Calculated properties

Al2SiTe (space group #122), point defect Ge_{Al}, substitution level 1/16 by r2SCAN+rVV10 -> computed ε(lowest unoccupied) − ε(highest occupied) 0.000 eV